- alpha-Al₂O₃, magnesium interstitial defect (Mgᵢ), +2 charge state, 1 × 10²⁰ defects per cm³, at 300 K within the relaxation time approximation, excluding scattering by free carriers: r2SCAN + T-matrix and Boltzmann transport (remark: this method missed its lab check on dopants that give free carriers; the defect's scattering is probably a little low) phonon frequency f_50 at 50% of the accumulated κ_ph 4.2 THz, cutoff phonon mean free path for 50% accumulation of κ_lat 68 nm
- cubic BN (space group F4̄3m), arsenic substituting for nitrogen (As_{N}), +2 charge state, 1 × 10²⁰ defects per cm³, at 300 K within the relaxation time approximation, excluding scattering by free carriers: r2SCAN + T-matrix and Boltzmann transport (remark: this method missed its lab check on dopants that give free carriers; the defect's scattering is probably a little low; rough, as its electronic state depends on the k-points; the force constants are rough) phonon frequency f_50 at 50% of the accumulated κ_ph 7.9 THz, cutoff phonon mean free path for 50% accumulation of κ_lat 77 nm
- 4H-CSi, chromium substituting for silicon (Cr_{Si}), 4H phase, Si h-site, charge q = 0, 2 unpaired spins, defect density 1e20 cm⁻³, 300 K, BTE-RTA: PBEsol (partly with r2SCAN force constants) + T-matrix and Boltzmann transport (remark: the same calculation in r2SCAN missed its lab check; leaves out scattering by the defect's spin or reorientation; from a small supercell, whose images affect the defect strongly) phonon frequency f_50 at 50% of the accumulated κ_ph 3.4 THz, cutoff phonon mean free path for 50% accumulation of κ_lat 1000 nm
- cassiterite (O₂Sn), titanium substituting for tin (Ti_{Sn}), neutral defects, 1 × 10²⁰ cm⁻³, 300 K, RTA: HSE06 (partly with r2SCAN force constants) + T-matrix and Boltzmann transport (remark: the same calculation in r2SCAN missed its lab check) phonon frequency f_50 at 50% of the accumulated κ_ph 2.9 THz, cutoff phonon mean free path for 50% accumulation of κ_lat 82 nm
- cubic zinc monoselenide, boron substituting for zinc, charge +1, no free-carrier scattering, 1e20 defects/cm³, 300 K, relaxation-time approximation: HSE06 (partly with r2SCAN force constants) + T-matrix and Boltzmann transport (remark: the same calculation in r2SCAN missed its lab check on dopants that give free carriers; the defect's scattering is probably a little low) phonon frequency f_50 at 50% of the accumulated κ_ph 1.2 THz, cutoff phonon mean free path for 50% accumulation of κ_lat 130 nm
- AlN, nickel interstitial defect (Niᵢ), within the relaxation time approximation at 300 K, 1 × 10^20 defects per cm^3, each with charge +2 and 2 unpaired electrons, no scattering by free carriers: HSE06 (partly with r2SCAN force constants) + T-matrix and Boltzmann transport (remark: the same calculation in r2SCAN missed its lab check on dopants that give free carriers; the defect's scattering is probably a little low; leaves out scattering by the defect's spin or reorientation) phonon frequency f_50 at 50% of the accumulated κ_ph 3.3 THz, cutoff phonon mean free path for 50% accumulation of κ_lat 530 nm
- wurtzite GaN (space group P63mc), interstitial O, charge +1, 1 unpaired electron, no free-carrier scattering, 1e20 defects/cm³, 300 K, relaxation-time approximation: HSE06 (partly with r2SCAN force constants) + T-matrix and Boltzmann transport (remark: the same calculation in r2SCAN missed its lab check on dopants that give free carriers; the defect's scattering is probably a little low; leaves out scattering by the defect's spin or reorientation; from a small supercell, whose images affect the defect strongly) phonon frequency f_50 at 50% of the accumulated κ_ph 2.2 THz, cutoff phonon mean free path for 50% accumulation of κ_lat 870 nm
- MgO, tin substituting for magnesium (Sn_{Mg}), +2 charge state, 1 × 10²⁰ defects per cm³, at 300 K within the relaxation time approximation, excluding scattering by free carriers: PBEsol (partly with r2SCAN force constants) + T-matrix and Boltzmann transport (remark: the same calculation in r2SCAN missed its lab check on dopants that give free carriers; the defect's scattering is probably a little low) phonon frequency f_50 at 50% of the accumulated κ_ph 6.5 THz, cutoff phonon mean free path for 50% accumulation of κ_lat 23 nm